Calculations on Li<sub>2</sub>PaBr<sub>6</sub> (P-31m) with r2SCAN+rVV10 yield a density ρ of 4.77 g/cm^3, a signed distance to the hull of all other phases (positive above) of 22 meV atom⁻¹ and a cohesion energy of 3.81 eV atom⁻¹.
Calculations on Pd<sub>2</sub>SbTe<sub>2</sub> (P6<sub>3</sub>/mmc) with r2SCAN+rVV10 yield a density ρ of 8.53 g/cm^3, a signed distance to the hull of all other phases (positive above) of -6 meV atom⁻¹, a cohesion energy of 3.70 eV atom⁻¹ and an electronic DOS g(E<sub>F</sub>) of 0.42 per eV per atom.
With r2SCAN+U, we obtain for NiMnO2 (R-3m) a density ρ of 6.06 g/cm^3 and a signed distance to the hull of all other phases (positive above) of 11 meV atom⁻¹.
Calculations on CaBe<sub>2</sub>N<sub>2</sub> (I4/mcm) (no spin) with r²SCAN yield a density ρ of 2.68 g/cm^3 and a cohesion energy of 5.10 eV atom⁻¹.
With r²SCAN, we obtain for La<sub>3</sub>Fe<sub>2</sub>Sb<sub>6</sub> (Cmme) a density ρ of 6.93 g/cm^3, a signed distance to the hull of all other phases (positive above) of 50 meV atom⁻¹, a cohesion energy of 4.11 eV atom⁻¹ and an electronic DOS g(E<sub>F</sub>) of 0.31 per eV per atom.
With r2SCAN+rVV10, we obtain for Cs<sub>4</sub>Mg<sub>3</sub>F<sub>10</sub> (I4/mmm) a density ρ of 4.88 g/cm^3 and a cohesion energy of 4.50 eV atom⁻¹.
With r²SCAN, we obtain for WN<sub>2</sub> (P-6m2) a density ρ of 12.32 g/cm^3, a signed distance to the hull of all other phases (positive above) of 108 meV atom⁻¹ and a cohesion energy of 6.21 eV atom⁻¹. As measured, WN2 (phase not stated) has a density of 7.7 g/cm³ (298 K).
Calculations on chalcopyrite InGaP<sub>2</sub> with r²SCAN yield a density ρ of 4.48 g/cm^3, a signed distance to the hull of all other phases (positive above) of 12 meV atom⁻¹ and a cohesion energy of 3.44 eV atom⁻¹.
Calculations on LaY<sub>35</sub>UMo<sub>5</sub>O<sub>72</sub> (P1) with r²SCAN yield a density ρ of 5.46 g/cm^3, a signed distance to the hull of all other phases (positive above) of 19 meV atom⁻¹ and a cohesion energy of 6.97 eV atom⁻¹.
Calculations on hexagonal Ta$_{16}$CsC$_8$P$_4$Se$_8$ (P$\bar{6}$m2) with r²SCAN yield a density ρ of 9.49 g/cm^3.
With r²SCAN, we obtain for ScHf<sub>5</sub>N<sub>8</sub> (C2/m) a density ρ of 9.48 g/cm^3, a cohesion energy of 7.05 eV atom⁻¹ and an electronic DOS g(E<sub>F</sub>) of 0.322 per eV per atom.
With r2SCAN+rVV10, we obtain for SnTcSb<sub>10</sub>As<sub>12</sub>Te<sub>36</sub> (Pm) a density ρ of 6.19 g/cm^3, a signed distance to the hull of all other phases (positive above) of 35 meV atom⁻¹, a cohesion energy of 2.80 eV atom⁻¹ and an electronic DOS g(E<sub>F</sub>) of 0.09 per eV per atom.